DFT results

Within r²SCAN ΔSCF, the complex formed by a N-site vacancy and a Zn-on-Al substitution in aluminum nitride (AlN) (charge 0, atom: N with 3 Al at 1.85 to 1.86 Å and 1 Zn at 2.02 Å, 2.0 Å from the defect) (remark: such values missed their lab check) is found to have a N 1s binding energy shift with respect to the pristine bulk of -0.54 eV, an initial-state N 1s binding-energy shift with respect to the pristine crystal of -0.31 eV and a final-state relaxation contribution to the N 1s BE shift from the perfect-lattice value of -0.23 eV.
the gas-phase reaction ZnH(NH2) → Zn + NH3 was studied in r²SCAN-D4//PBE0-D3(BJ) (remark: not checked against measurements), where its Δ‡H at 298 K (one step) equals 254.1 kJ/mol.
An Al interstitial in orthorhombic AlHf in Cmcm, No. 63 was studied in r²SCAN + defect scattering theory (remark: not checked against measurements; another form has nearly the same energy), where its orientationally averaged specific residual resistivity (dilute limit) equals 24.4 μΩ cm per at.%, its dilute-limit defect resistivity per at.% for current along a equals 11.8 μΩ cm per at.%, its specific residual resistivity along the b axis (dilute limit) equals 32.8 μΩ cm per at.% and its out-of-plane (c-axis) residual resistivity per at.%, dilute limit equals 28.6 μΩ cm per at.%.
dissociative electron capture by gaseous GaH$_{2}$(AsH$_{3}$) to give GaH(AsH$_{3}$) + H⁻ was studied in B2GP-PLYP-D3(BJ)//ωB97X-D3(BJ) (remark: not checked against measurements), where its 0 K thermochemical threshold energy equals 1.29 eV.
A B atom (in BCl2; bonded to 2 Cl, and to 2 Ir of the surface) of the adsorbed product of the step BCl3 → BCl2* + Cl* on pristine iridium (111) substrate (areal coverage of 0.98 per square nanometer) was studied in RPBE ΔSCF on r²SCAN+rVV10 geometries (remark: its lab check passed, but had no case like this; the product may have lower forms), where its B 1s core-level binding energy (CLBE, Fermi-level reference, aligned to one measured peak) equals 190.23 eV.
Within HISS, an N dangling bond (backed by two Si) near the interface of SiO2 on Si3N4 (model 2) (5.1 Å into the amorphous Si3N4 from interface 1) (remark: one site in one model; shallow levels aren't counted) is found to have an energetically favored charge state with the Fermi level at the top of the valence band of amorphous Si$_{3}$N$_{4}$ of 1 e and a charge state of lowest formation energy at the conduction band minimum of amorphous Si$_{3}$N$_{4}$ of -1 e.
rock salt AlN with Zn on 4.17% of the cation sites and Zr on 4.17% of the cation sites (stress-free, one quasi-random Al44Zn2Zr2N48 cell) was studied in HSE06 on r²SCAN+rVV10 geometries (remark: this method missed its lab check), where its computed electronic band gap (counting any defect levels) equals 3.86 eV.
Within transition-state theory on CCSD(T)//PBE0-D3(BJ), the gas-phase reaction AlCl2(NEt2) → AlHCl2 + EtN=CHMe (remark: not checked against measurements; the saddle lies below the separated products) is found to have a log10 of the high-pressure-limit rate constant in s⁻¹ at 200 °C of -3.3, a log10 of the high-pressure-limit rate constant in s⁻¹ at 300 °C of -0.4 and a log10 of the high-pressure-limit rate constant in s⁻¹ at 400 °C of 1.7.